DFT results

* K3ScTa2O9 (space group P-3m1), neutral O vacancy (next to 1 Sc and 1 Ta), 30-atom cell: r2SCAN mean outward relaxation of the nearest neighbours around the defect 0.298 Å, maximum host-atom displacement Δr_max 0.310 Å
* Ag8Al3 (space group C2/m), Al_Ag⁰ defect (site 3 of 4), 33 atoms per supercell: r2SCAN mean outward relaxation of the nearest neighbours around the defect -0.018 Å, maximum host-atom displacement Δr_max 0.144 Å
* MgTiCu4In2 (space group P4/mmm), In_Cu⁰ defect, 32 atoms per supercell: r2SCAN (remark: doubtful: the result may have an error that comes from the set-up or the analysis) mean outward relaxation of the nearest neighbours around the defect 0.060 Å
* NbRu3Co2Al4 (space group P4mm), neutral Ru vacancy (next to 8 Al, 2 Co and 4 Ru), 40-atom cell: r2SCAN mean outward relaxation of the nearest neighbours around the defect 0.000 Å, maximum host-atom displacement Δr_max 0.041 Å